| Crystal | Symmetry | Case | Method | Remark | Result |
|---|---|---|---|---|---|
| Cd1 S2 Zn1 | Pmmm, No. 47 | 3:3 superlattice | DFT (PBE) | - | density of states within about 0.4 eV of the Fermi level 0.094 states/eV per atom |
| NbMoAs2 | P21/m | - | TPSS | - | density of states within about 0.4 eV of the Fermi level 0.558 states/eV per atom |
| MoGeSi | Cmmm | - | WC | - | density of states within about 0.4 eV of the Fermi level 0.187 states/eV per atom |
| Ti2TaNbMo4 | P21/m | 2 + 2 superlattice | LDA+SOC | - | density of states within about 0.4 eV of the Fermi level 1.038 states/eV per atom |
| TaWCN | P3m1 | 4 + 4 superlattice | SCAN | - | density of states within about 0.4 eV of the Fermi level 0.396 states/eV per atom |
| Mo1 Ta2 | Fmmm, No. 69 | - | RPBE | - | density of states within about 0.4 eV of the Fermi level 0.914 states/eV per atom |
| FeCoPdNi | Pmmm | - | DFT (PBEsol) | - | density of states within about 0.4 eV of the Fermi level 0.809 states/eV per atom; spin polarisation near the Fermi level -56.45 %; largest spin moment on one atom 2.850 μB |
| C1 Ru3 Sc1 | Pm-3m, No. 221 | - | DFT (PBEsol) | doubtful | density of states within about 0.4 eV of the Fermi level 0.705 states/eV per atom |
| Ni1 Si1 V6 | P-4m2, No. 115 | 2:2 superlattice | DFT-LDA | - | density of states within about 0.4 eV of the Fermi level 1.183 states/eV per atom |
| Fe2 Ni1 Pt1 | P4/mmm, No. 123 | 3:3 superlattice | DFT (PBE) | doubtful | density of states within about 0.4 eV of the Fermi level 0.841 states/eV per atom; spin polarisation near the Fermi level -51.56 % |
| Al1 C2 Ga1 Nb4 | P-3m1, No. 164 | 2:2 superlattice | DFT (PBE) | - | density of states within about 0.4 eV of the Fermi level 0.398 states/eV per atom |
| ZrCrN2 | P4/mmm | - | DFT (PBEsol) | - | density of states within about 0.4 eV of the Fermi level 0.384 states/eV per atom; spin polarisation near the Fermi level 27.17 %; largest spin moment on one atom 2.613 μB |